Simulation summary

Q: What does AM05 give for Mg2CrSO8 [Amm2] (remark: doubtful)?
A: The hole effective mass (harmonic mean over directions) is 1.935 m_0.